DFT results

Within r2SCAN meta-GGA, Co$_2$GeO$_6$ (C2/m) is found to have a net moment of 0.00 μB/atom. CdBi2Se (R-3m) was studied in r2SCAN+rVV10, where its net moment equals 0.00 μB/atom. RbNaSeO3 (P63mc) was studied in r2SCAN+rVV10, where its net moment equals 0.00 μB/atom. Within r2SCAN meta-GGA, SrMg$_2$Ag$_3$ (Cmmm) is found to have a net moment of 0.00 μB/atom. ScPO$_4$ (Cmcm) was studied in r2SCAN+D4, where its net moment equals 0.00 μB/atom. Within r2SCAN+rVV10, Cs$_2$I$_5$Br (Cm) is found to have a net moment of 0.00 μB/atom. Within GGA-PBEsol, MgNb$_2$Si$_2$ (P4/mbm) is found to have a net moment of 0.00 μB/atom. SrAuSi$_3$ (I4mm) was studied in r2SCAN meta-GGA, where its net moment equals 0.00 μB/atom. KGe$_3$TaO$_9$ (P$\bar{6}$c2) was studied in r2SCAN meta-GGA, where its net moment equals 0.00 μB/atom. Within HSE06+D3, ZnIn2S4 (P63mc) is found to have a net moment of 0.00 μB/atom. LuSiB3O8 (Pna21) was studied in r2SCAN meta-GGA, where its net moment equals 0.00 μB/atom. Pd$_2$Te$_2$I (Cmmm) was studied in r2SCAN+rVV10, where its net moment equals 0.00 μB/atom. Within GGA-PBEsol, LaNi$_2$B$_2$C (I4/mmm) is found to have a net moment of 0.00 μB/atom. Within r2SCAN meta-GGA, LiSbN2 (R-3m) is found to have a net moment of 0.00 μB/atom. Ba$_3$CuZnSb$_3$ (R3) was studied in r2SCAN meta-GGA, where its net moment equals 0.00 μB/atom. Ba$_2$HfO$_4$ (I4/mmm) was studied in HSE06 hybrid DFT, where its net moment equals 0.00 μB/atom.